Simulation summary

When brittle cleavage on a (110) plane containing an interstitial hydrogen layer in InP (space group F-43m) (hydrogen sheet of 8.11 atoms per nm², i.e. 2 per primitive 1×1 cell, uncharged cell, split between atomic planes separated by 2.09 Å, each half ending in indium and phosphorus) is calculated with PBEsol on rescaled r²SCAN geometries (remark: not checked against measurements; the guests' form in the crystal is probably only metastable), the change in relaxed ideal work of fracture per H atom (energy at the new surface minus that in the bulk, negative if embrittling) is -0.59 eV, the relative change in relaxed work of separation with respect to the pure crystal is -55.9 % and the ideal work of separation to form two relaxed surfaces is 0.609 J m-2.